compound & space group & case & functional & remark & result & measured \\
\hline
PtNb2Se6 & C2/m & at 1 GPa & rev-vdW-DF2 & - & density of states within about 0.2 eV of the Fermi level 0.213 states/eV per atom & - \\
SrSbO3 & C2/m & - & r2SCAN & without LO-TO splitting & highest zone-center phonon frequency 621 cm⁻¹ & - \\
Nb2Co5NiAl4 & I4/mmm & - & r2SCAN & - & bulk modulus 204 GPa & - \\
TiPtO4 & Cmmm & - & rev-vdW-DF2 & - & density of states within about 0.2 eV of the Fermi level 0.098 states/eV per atom; energy relative to the Imm2 structure -8.72 meV/atom & - \\
ZnNi5 & P-62m & - & PET-OMat-S (machine-learned potential) & - & elastic Debye temperature 418.7 K & - \\
Al4Zr2C5 & R-3m & biaxial ε_∥ = -1.5%, (10-10) plane & r2SCAN & - & lattice constant a 3.348 Å; lattice constant c 40.38 Å; density 4.504 g/cm³; mean distance to the nearest neighbour 2.068 Å; shortest distance from Zr to its first shell of neighbours 2.337 Å; longest distance from Zr to its first shell of neighbours 2.390 Å & - \\
Pt8Zr & I4/mmm & - & r2SCAN & - & density of states within about 0.2 eV of the Fermi level 0.885 states/eV per atom; shear modulus (Hill average) 85.31 GPa; Young's modulus (Hill average) 230.1 GPa; elastic constant C11 378.9 GPa; elastic constant C12 168.2 GPa; elastic constant C13 213.2 GPa & - \\
Sn3O4 & P21/c & +3% biaxial strain in the (100) plane, other dimensions held & HSE06 & - & calculated smallest direct gap 3.047 eV & - \\
Y4SnGeSe2 & P2/m & keeping the Sc4SnGeSe2 lattice & PBEsol & - & density of states within about 0.2 eV of the Fermi level 0.285 states/eV per atom & - \\
MoReS2Te2 & Cm & - & HSE06+D3(BJ) & - & density of states within about 0.4 eV of the Fermi level 0.160 states/eV per atom & - \\
MoSi2-type Ti2Pd & - & under +0.75% shear between [100] and [001] & PBEsol & - & density of states within about 0.2 eV of the Fermi level 0.620 states/eV per atom; mean Fermi velocity 4.234 10⁵ m/s; energy relative to the unstrained cell 0.216 meV/atom; shear stress 0.681 GPa & - \\
Cd2LuSbO6 & C2/m & on the lattice of Ca2LuSbO6 & r2SCAN & - & onset of strong absorption (10 per μm) 3.745 eV; reflectance at 589 nm 14.34 %; refractive index at 589 nm 2.219; extinction coefficient at 589 nm 0.017; refractive index at 193 nm 2.209; extinction coefficient at 193 nm 0.516 & - \\
potassium cyanide (KCN) & Cc & - & PBEsol & - & lattice constant a 7.324 Å; lattice constant b 4.425 Å; lattice constant c 8.655 Å; density 1.631 g/cm³; mean distance to the nearest neighbour 1.722 Å; β of the conventional cell 109.0 ° & KCN (Fm-3m): density = 1.5 g/cm³ (298 K) \\
ruthenium dioxide (RuO2) & P4_2/mnm & - & PBEsol+DMFT & - & largest lasting moment of a d shell in the paramagnet 0.674 μB; largest instantaneous moment of a d shell 1.670 μB; mass enhancement of the quasiparticles 1.692 & - \\
Mg2Pt4AlGa3 & Fmm2 & - & BEEF-vdW & - & density of states within about 0.4 eV of the Fermi level 0.357 states/eV per atom & - \\
MnFeCo2Pt4 & Pmm2 & - & SevenNet-0 (machine-learned potential) & - & formation energy -0.15 eV per atom & - \\
ZnScAlSe2Te2 & C2 & - & r2SCAN & - & formation energy -0.95 eV per atom & - \\
Ta2W3Co4 & P-3m1 & - & PBEsol & - & volume 13.9 Å³ per atom & - \\
CdTiGa2 & P4/mmm & - & r2SCAN & - & density of states within about 0.2 eV of the Fermi level 0.323 states/eV per atom; mean Fermi velocity 6.455 10⁵ m/s; shear modulus (Hill average) 53.26 GPa; Young's modulus (Hill average) 136.2 GPa; elastic constant C11 172.1 GPa; elastic constant C12 68.31 GPa & - \\
C5H5BrClN & Pca2_1 & at 1 GPa & r2SCAN+D3(BJ) & - & longest distance from H to its first shell of neighbours 1.082 Å; change in volume -5.892 % & - \\
SrPb5Te6 & C2/m & - & LDA & - & calculated band gap 0.97 eV & - \\
V5Mn6Si & Cmmm & - & PBEsol & - & calculated band gap 0.00 eV & - \\
Cu2Co3PtAl2 & Pmmm & - & PBEsol & doubtful: it relaxed to a cell whose proportions differ from the given one's by over 8% & formation energy -0.26 eV per atom & - \\
Cd3Al2Se6 & R3 & - & PBEsol & - & mean electron effective mass 0.15 electron masses & - \\